Computed values

We ran r²SCAN on an In atom (neighbours O at 2.07, 2.16, 2.18, 2.19, 2.33 and 2.36 Å; nearest metal Ga at 3.15 Å; 3.94 Å from the defect) at an O vacancy with one H 2.5 Å away (charge 0; as H on metal; the missing O was bonded to 2 In and 2 Zn; the metals nearest to the vacant site are In at 2.3 Å, Zn at 2.4 Å, Zn at 2.4 Å, In at 2.8 Å and Zn at 2.9 Å) in amorphous InGaZnO4 (remark: not checked against measurements; a learned potential made the glass; it may ionize in a larger cell; this method's Ga and In couplings were 30 to 70% too small in two measured radicals; the isotropic part lacks core polarization; this form is never the stable one in HSE06) and found that its A_iso(¹¹⁵In) is 220 MHz, its A_min(¹¹⁵In) (hyperfine principal value of smallest magnitude) is 218 MHz, its ¹¹⁵In hyperfine coupling tensor principal component (intermediate in magnitude) is 219 MHz and its principal value of A(¹¹⁵In) with the largest magnitude is 222 MHz.